insertion reaction SiH3N(CH3)2 + SiF2 → CH3N(CH3)SiH2SiHF2 in the gas phase | ωB97X-D3(BJ) | Si-H distance (broken bond, in the product): 3.33 Å | Si-H Mayer bond order (broken bond, in the product): 0.00 | Si-Si distance (new bond in the product): 2.34 Å | Si-Si Mayer bond order (new bond in the product): 0.91 | Si-H distance (new bond in the product): 1.48 Å | Si-H Mayer bond order (new bond in the product): 0.93
gaseous SiH2(OtBu)⁺, singlet, cation of: (tert-butoxo)dihydridosilicon | ωB97X-D3(BJ) | Si-H distance (center to ligand): 1.467 Å | Si-O distance: 1.550 Å | H-Si-H angle: 122 degrees | smallest H-Si-O angle: 116 degrees | largest H-Si-O angle: 123 degrees
insertion reaction Si2H6 + SiH2 → Si3H8 in the gas phase | ωB97X-D3(BJ) | Si-H distance (reacting bond in the first reactant): 1.49 Å | Si-H Mayer bond order (reacting bond in the first reactant): 0.95 | Hirshfeld charge on the Si at the reaction site in the first reactant: 0.20 e
gaseous SiHFBr2⁺, doublet, cation of: dibromofluorosilane | ωB97X-D3(BJ) | Si-H distance: 1.457 Å | Si-F distance: 1.556 Å | Si-Br distance (center to ligand): 2.226 Å | Br-Si-Br angle: 81 degrees | Br-Si-F angle: 112 degrees | smallest Br-Si-H angle: 115 degrees
transition state of the gas-phase ligand metathesis of SiH2Cl2 with Al(C2H5)3 yielding SiHCl2CH2CH3 and AlH(C2H5)2, singlet path | ωB97X-D3(BJ) | Si-H distance (breaking bond): 1.61 Å | Si-H Mayer bond order (breaking bond): 0.52 | Al-C distance (breaking bond): 2.13 Å | Al-C Mayer bond order (breaking bond): 0.53 | Si-C distance (forming bond): 2.17 Å | Si-C Mayer bond order (forming bond): 0.59
second intermediate in the aqueous cleavage of the Si-H bond of Si(SiH3)3-H (a cluster model of silicon) by OH⁻ with N(CH3)4⁺, 3 further explicit waters, etchant at 1 mol/L, its parts already together, associative path; at this point: with the bond broken and a new group on the center | B3LYP-D4/C-PCM | Si-H distance (bond to the leaving group): 3.861 Å | Si-O distance (new bond): 1.662 Å | angle between the new bond and the bond to the leaving group: 77 degrees
intermediate in the aqueous cleavage of the Si-H bond of Si(GeH3)2F-H (a cluster model of SiGe) by HF, 3 further explicit waters, etchant at 1 mol/L, associative path; at this point: adduct | B3LYP-D4/C-PCM | Si-H distance (bond to the leaving group): 1.484 Å
second transition state in the aqueous cleavage of the Si-H bond of Si(SiH3)F2-H (a cluster model of silicon) by HF2⁻, 3 further explicit waters, etchant at 1 mol/L, associative path; at this point: Si-F forms and H transfer | B3LYP-D4/C-PCM | Si-H distance (bond to the leaving group): 1.485 Å | magnitude of the imaginary frequency: 188 cm-1 | Si-F distance (forming bond): 2.234 Å | angle between the forming bond and the bond to the leaving group: 79 degrees
addition reaction MoO2F2 + SiH4 → MoH(O)(SiH3O)F2 in the gas phase | ωB97X-D3(BJ) | Si-H distance (broken bond, in the product): 2.95 Å | Si-H Mayer bond order (broken bond, in the product): 0.00 | Mo-H distance (new bond in the product): 1.69 Å | Mo-H Mayer bond order (new bond in the product): 0.93 | Si-O distance (new bond in the product): 1.67 Å | Si-O Mayer bond order (new bond in the product): 0.96
intermediate in the aqueous cleavage of the Si-H bond of Si(OH)3-H by HF, 3 further explicit waters, etchant at 1 mol/L, associative path; at this point: adduct | B3LYP-D4/C-PCM | Si-H distance (bond to the leaving group): 1.485 Å | Si-F distance (new bond): 1.737 Å | angle between the new bond and the bond to the leaving group: 89 degrees
second intermediate in the aqueous cleavage of the Si-H bond of Si(SiH3)(OH)2-H (a cluster model of silicon) by F⁻, 3 further explicit waters, etchant at 1 mol/L, associative path; at this point: with the bond broken and a new group on the center | B3LYP-D4/C-PCM | Si-H distance (bond to the leaving group): 3.775 Å | Si-F distance (new bond): 1.626 Å | angle between the new bond and the bond to the leaving group: 175 degrees
the second transition state in the aqueous cleavage of the Si-H bond of SiH(GeH3)2-H (a cluster model of SiGe) by OH⁻, 3 further explicit waters, etchant at 1 mol/L, associative path; at this point: Si-H breaks | B3LYP-D4/C-PCM | Si-H distance (bond to the leaving group): 2.345 Å | magnitude of the imaginary frequency: 201 cm-1
second transition state in the aqueous cleavage of the Si-H bond of SiF3-H by water, 3 further explicit waters, in pure water, associative path; at this point: H transfer | B3LYP-D4/C-PCM | Si-H distance (bond to the leaving group): 1.472 Å | magnitude of the imaginary frequency: 483 cm-1
an intermediate of the gas-phase oxidative addition Ru(acac)2(CO) + SiH4 → RuH(SiH3)(acac)2(CO), singlet, with both the old and the new bonds; acac: acetylacetonate | ωB97X-D3(BJ) | Si-H distance (bond that the reaction breaks): 1.63 Å | Si-H Mayer bond order (bond that the reaction breaks): 0.53 | Ru-Si distance (bond that the reaction forms): 2.50 Å | Ru-Si Mayer bond order (bond that the reaction forms): 0.57 | Ru-H distance (bond that the reaction forms): 1.65 Å | Ru-H Mayer bond order (bond that the reaction forms): 0.45
second transition state in the aqueous cleavage of the Si-H bond of SiH(SiH3)2-H (a cluster model of silicon) by water, 3 further explicit waters, in pure water, associative path; at this point: Si-H breaks and 2 H transfers | B3LYP-D4/C-PCM | Si-H distance (bond to the leaving group): 1.691 Å | magnitude of the imaginary frequency: 481 cm-1
gaseous SiH2(SMe), name: dihydrido(methanethiolato)silicon | ωB97X-D3(BJ) | Si-H distance (center to ligand): 1.486 Å | Si-S distance: 2.112 Å | H-Si-H angle: 111 degrees | smallest H-Si-S angle: 106 degrees | largest H-Si-S angle: 110 degrees
reactant complex of the gas-phase oxidative addition Ru(dmbd)(CO)2 + SiH2Cl2 → RuH(SiHCl2)(dmbd)(CO)2, singlet; dmbd: 2,3-dimethylbutadiene | ωB97X-D3(BJ) | Si-H distance (bond that the reaction breaks): 1.47 Å | Si-H Mayer bond order (bond that the reaction breaks): 0.95 | Ru-Si distance (bond that the reaction forms): 3.29 Å | Ru-Si Mayer bond order (bond that the reaction forms): 0.08 | Ru-H distance (bond that the reaction forms): 3.39 Å | Ru-H Mayer bond order (bond that the reaction forms): 0.00
gaseous SiH3(OiPr), name: isopropoxysilane | ωB97X-D3(BJ) | Si-H distance (center to ligand): 1.490 Å | Si-O distance: 1.643 Å | smallest H-Si-H angle: 108 degrees | largest H-Si-H angle: 110 degrees | smallest H-Si-O angle: 107 degrees | largest H-Si-O angle: 112 degrees
second transition state in the aqueous cleavage of the Si-H bond of Si(OSiH3)3-H (a cluster model of silicon's native oxide) by acid hydrolysis with H3O⁺, 3 further explicit waters, etchant at 1 mol/L, associative path; at this point: Si-H breaks and 2 H transfers | B3LYP-D4/C-PCM | Si-H distance (bond to the leaving group): 1.680 Å | magnitude of the imaginary frequency: 810 cm-1
transition state of the gas-phase ligand metathesis of SiH2Cl2 with Al(CH3)3 yielding SiHCl2CH3 and AlH(CH3)2, singlet path | ωB97X-D3(BJ) | Si-H distance (breaking bond): 1.59 Å | Si-H Mayer bond order (breaking bond): 0.55 | Al-C distance (breaking bond): 2.09 Å | Al-C Mayer bond order (breaking bond): 0.60 | Si-C distance (forming bond): 2.20 Å | Si-C Mayer bond order (forming bond): 0.60
gaseous SiH2Cl2, name: dichlorosilane (DCS) | ωB97X-D3(BJ) | Si-H distance (center to ligand): 1.471 Å | Si-Cl distance (center to ligand): 2.038 Å | Cl-Si-Cl angle: 110 degrees | Cl-Si-H angle: 109 degrees | H-Si-H angle: 113 degrees
transition state of the gas-phase oxidative addition Rh(C2H4)2(acac) + SiH4 → RhH(C2H4)2(SiH3)(acac), singlet path; acac: acetylacetonate | ωB97X-D3(BJ) | Si-H distance (breaking bond): 1.61 Å | Si-H Mayer bond order (breaking bond): 0.59 | Rh-Si distance (forming bond): 2.51 Å | Rh-Si Mayer bond order (forming bond): 0.52 | Rh-H distance (forming bond): 1.76 Å | Rh-H Mayer bond order (forming bond): 0.35
gas-phase proton-transfer reaction SiH2I2 + HI → SiHI3 + H2 | ωB97X-D3(BJ) | Si-H distance (reacting bond in the first reactant): 1.48 Å | Si-H Mayer bond order (reacting bond in the first reactant): 0.94 | Hirshfeld charge on the Si in the first reactant: 0.24 e | H-I distance (reacting bond in the second reactant): 1.61 Å | H-I Mayer bond order (reacting bond in the second reactant): 0.99
gaseous SiH(OSiH3), name: hydrido(siloxo)silicon | ωB97X-D3(BJ) | Si-H distance (center to ligand): 1.542 Å | Si-O distance (center to ligand): 1.646 Å | H-Si-O angle (at the central atom): 98 degrees